Computed values

transition-state theory on r2SCAN+rVV10 gives the reaction GeCl2(g) + H* → GeHCl2* (insertion in a surface bond) at a surface Ge atom on H/Ge(001)-(2×1) (2.56 nm² cell) (remark: not checked against measurements) a log10 of the gas-surface reaction rate in s⁻¹ per free site at a reactant gas pressure of 1 Torr and 300 °C of -3.1, a log10 of the gas-surface reaction rate in s⁻¹ per free site at a reactant gas pressure of 1 Torr and 400 °C of -2.4, a log10 of the gas-surface reaction rate in s⁻¹ per free site at a reactant gas pressure of 1 Torr and 500 °C of -1.9, a log10 k (s⁻¹) for barrier crossing from the adsorbed state, 300 °C of 2.4, a log10 k (s⁻¹) for barrier crossing from the adsorbed state, 400 °C of 3.9 and a log10 k (s⁻¹) for barrier crossing from the adsorbed state, 500 °C of 5.1.

r2SCAN meta-GGA gives a Zn atom (with a share of the trapped electrons; neighbours O at 1.92 and 2.07 Å; nearest metal Zn at 2.42 Å; 2.49 Å from the defect) at interstitial H (charge -1; as a hydroxyl; nearest metals Zn at 2.5 Å, Zn at 2.5 Å, Zn at 2.6 Å, Zn at 2.6 Å and Zn at 2.9 Å) in amorphous gallium zinc oxide with an atomic Ga:Zn ratio of 1:5 (remark: a learned potential made the glass; it may ionize in a larger cell; metals trap two of the electrons, and in HSE06 such forms are almost never as stable as charge +1; includes a lasting rearrangement of the glass) an additional s electron count in the atom's sphere compared with its defect-free value of 0.14.

transition-state theory on ωB97M-V//r2SCAN+rVV10 gives the reaction O-Ni(C5H5)* + H2O → O-Ni(OH)* + CpH (co-reactant's ligand exchange; following O-H* + NiCp2 → O-Ni(C5H5)* + CpH; the grafted Ni is bonded to one O of the surface) on α-cristobalite SiO2(101) surface with a single-silanol density of 4.9 nm⁻² (1.63 nm² cell) (remark: r2SCAN+rVV10 missed its lab check on barriers; a higher saddle may lie on the way) a log10 of the gas-surface reaction rate in s⁻¹ per free site at a reactant gas pressure of 1 Torr and 100 °C of -5.7, a log10 of the gas-surface reaction rate in s⁻¹ per free site at a reactant gas pressure of 1 Torr and 200 °C of -4.1, a log10 of the gas-surface reaction rate in s⁻¹ per free site at a reactant gas pressure of 1 Torr and 300 °C of -3.1, a log10 of the gas-surface reaction rate in s⁻¹ per free site at a reactant gas pressure of 1 Torr and 400 °C of -2.3, a log10 k (s⁻¹) for barrier crossing from the adsorbed state, 100 °C of -4.9 and a log10 k (s⁻¹) for barrier crossing from the adsorbed state, 200 °C of -1.1.

BEEF-vdW on rev-vdW-DF2 geometries predicts that an ordered monolayer of the phosphonic acid C12H27O3P (R-PO(OH)2 → RPO3H* + H*, R = dodecyl, H* on a surface anion) on pristine (110) surface of rutile GeO2 (remark: not checked against measurements; sensitive to the slab's thickness; a small difference, which magnifies errors; at one density or more, not every molecule is bonded to the surface; at one density or more, a proton has passed between the heads, so the equation gives their average form) has a differential reaction energy per molecule from 3.74 to 4.20 molecules/nm² (negative = favorable) of -2.3 eV.

HSE06 on r2SCAN geometries gives an O atom (neighbours Ga at 1.83 Å (which has 4 O), Ga at 1.83 Å (3 O), Zn at 1.97 Å (4 O); 2.88 Å from the defect) at an O vacancy (charge +1; the missing O was bonded to 2 Ga and 1 Zn; nearest metals Ga at 1.9 Å, Zn at 2.5 Å, Zn at 2.9 Å, Ga at 3.2 Å and Ga at 3.5 Å) in amorphous gallium zinc oxide with an atomic Ga:Zn ratio of 2:1 (remark: a learned potential made the glass; this form is never the stable one in HSE06) a l = 0 component of the spin population in the atom's PAW augmentation sphere of 0.009 electrons and a n_p↑ − n_p↓ within the atomic PAW sphere of 0.064 electrons.

HSE06 on r2SCAN geometries gives an O atom (bonded to 1 In and 2 Ga; 3.78 Å from the defect) at interstitial H (charge -1; as H on metal; nearest metals In at 1.9 Å, Ga at 1.9 Å, Zn at 2.0 Å, Ga at 3.1 Å and Ga at 3.3 Å) in a-In–Ga–Zn–O with cation ratio In:Ga:Zn = 1:3:2 (remark: such values missed their lab check; a learned potential made the glass; usually not the lowest form at this charge) a ¹⁷O quadrupolar coupling constant C_Q of 5.42 MHz.

r2SCAN on HSE06 geometries gives the point defect Lu_Hf in monoclinic hafnia [P2_1/c] (charge +1, spin 1, about C1 symmetry, nucleus: Hf with 7 O at 2.04 to 2.23 Å, 2.14 Å from the atom with the most spin) (remark: a lower, rearranged state exists; the isotropic part lacks core polarization) an A_iso(¹⁷⁷Hf) of -10.0 MHz and an axial part (A∥ − A_iso)/2 of the ¹⁷⁷Hf hyperfine tensor of -0.35 MHz.

optB86b-vdW on r2SCAN geometries predicts that Mn migration by the interstitial mechanism in ZrC [Fm-3m] (remark: not checked against measurements) has a migration barrier in all three dimensions of 0.88 eV and a transition-state solution energy of Mn, highest saddle, vs. elemental bulk Mn of 6.65 eV.

r2SCAN on HSE06 geometries predicts that the point defect Ni_Si in zincblende Si0.5Ge0.5 [F-43m] (an ordered alloy, charge -2, spin 1, about C3v symmetry, nucleus: Si with 4 Ge at 2.37 to 2.41 Å, 3.84 Å from the atom with the most spin, mean of 3 alike) (remark: the isotropic part lacks core polarization) has a Fermi-contact hyperfine coupling a for silicon-29 of -10.9 MHz and a silicon-29 dipolar hyperfine coupling constant (A∥ − A_iso)/2 of -1.43 MHz.

HSE06-D3(BJ) on r2SCAN+rVV10 geometries predicts that parallel-aligned 2L GaSe under interlayer sliding from AbbA-BccB to AbbA-CaaC stacking (under a vertical pressure of 4 GPa, sites lettered from the bottom, anions in capitals) (remark: not checked against measurements) has a change in the electrostatic potential rise from the vacuum below to the vacuum above of 80.3 mV and a switchable out-of-plane polarization P_2D (half the absolute change in dipole per area) of 0.355 pC/m.

r2SCAN+rVV10 gives the reaction WF6 → WF5* + F* (dissociative adsorption) on bare Cu2O(111) (1.24 nm² cell) (remark: other bonds change too; charges from the smooth valence density) a Bader net charge of the atoms supplied by the gas, at the transition state of -0.45 e and a Bader charge summed over the atoms from the gas phase, adsorbed products of -0.49 e.

r2SCAN ΔSCF on r2SCAN+rVV10 geometries gives an I atom (bonded to Hf, and to Zr of the surface; I-Hf 2.95 Å, I-surface Zr 3.06 Å) of intact adsorbed HfI4 on bare m-ZrO2(-111) surface (coverage 0.75 per nm²) (remark: not checked against measurements) an E_B(I 3d5/2) − E_B(I 3d5/2, I bonded to Hf in HfI4 gas) of -1.98 eV, an I 3d5/2 CLS in the initial-state approximation, relative to I bonded to Hf in isolated HfI4 molecules of -0.83 eV and a final-state component ΔE_final of the I 3d5/2 shift from I bonded to Hf in HfI4 gas of -1.15 eV.